Computed values

Formula, Space group, Functional, Remark, Formation energy from the elements [eV/atom], lab value
AlCu3In2Pt6, C2/m, r2SCAN, -, -0.5, -
Sr2MoCdO6, Fm-3m, r2SCAN+D3(BJ), -, -2.5, -
Ti2WMoC4, C2/m, PBEsol, -, -0.5, -
PbS, I4/mmm, TM, doubtful: it includes the strain energy of another functional's geometry, -0.6, "PbS (galena, Fm-3m): formation enthalpy -24 kcal/mol, or -0.52 eV/atom (298 K)"
Ge2LaNi2, I4/mmm, MACE-MPA-0 (machine-learned potential), -, -0.7, -
CaF6Ni, R-3, HSE06, -, -2.5, -
Hg2PbS3, Cc, r2SCAN, -, -0.3, -
La2O6SnSr, R3, MACE-MPA-0 (machine-learned potential), -, -2.9, -
KNaRbSb, P63mc, PBEsol, -, -0.4, -
Pb2SSe2Sn2Te, Cm, r2SCAN-L, doubtful: it includes the strain energy of another functional's geometry, -0.5, -
Pt7Pd2, P-62m, r2SCAN, -, 0.1, -
KAuTeSe2, C2/c, HSE06, doubtful: it includes the strain energy of another functional's geometry, -0.5, -
AsCl6InPb, P312, HSE06, -, -0.9, -
AuCo4Sn5, P4/mmm, LDA, doubtful: it includes the strain energy of another functional's geometry, 0.1, -
Hg2NaSb2Tl, P-3m1, vdW-DF2, -, 0.0, -
Hg3STe2, Imm2, r2SCAN, doubtful, -0.2, -
BePb3Te3S, R3m, PET-OMAD-S (machine-learned potential), -, -0.2, -
double perovskite GeLa2MgO6, -, r2SCAN, -, -3.2, -
Pd4RhSc5, P4/mmm, OFR2, doubtful: it includes the strain energy of another functional's geometry, -0.9, -
Al4HfNi2Pt, R3m, SevenNet-0 (machine-learned potential), -, -0.7, -
AgNaIn2Se4, I-42m, LDA, doubtful: it includes the strain energy of another functional's geometry, -0.5, -
Au7Ca2LuP3, I-4m2, r2SCAN, -, -0.6, -
Ta2VS6, P-31m, MS0, doubtful: it includes the strain energy of another functional's geometry, -1.0, -
ordered Al0.5Ga0.5N, P3m1, AM05, -, -1.1, -
Bi2P2TaTi3, P3m1, PBEsol, -, -0.7, -
AsRh, P63/mmc, PBEsol, -, -0.4, -
Co2O4PdSi, Fmm2, HSE06, -, -1.7, -
Nb5CN4, R-3m, LDA, -, -1.3, -
CrMoP8, C2, PET-OMat-S (machine-learned potential), -, -0.3, -
Fe2GaC, P-6m2, HSE06, doubtful: it includes the strain energy of another functional's geometry, 0.4, -
BaSrO2, P4/mmm, RPA@r2SCAN, -, -2.9, -
Zr2Hf2C3N, R-3m, rev-vdW-DF2, -, -1.3, -